First-principles data

vacuum-separated ZrO2 (100) slab containing 6 cation planes and constructed from the non-centrosymmetric orthorhombic structure (space group Pca2_1), polar axis ∥ c, uncapped, 1×2 cell, Zr-site Sm doping in the surface cation plane, 2 Sm and 1 O vacancy per 51 Å² by PBEsol on r2SCAN+rVV10 geometries (remark: not checked against measurements; the doped film is only metastable) -> E_sol(Sm), bixbyite Sm2O3 consumed, monoclinic ZrO2 released 0.007 eV per Sm, Δ(E_vac,near − E_vac,far) on doping (faces near to and far from the dopants) -1.34 eV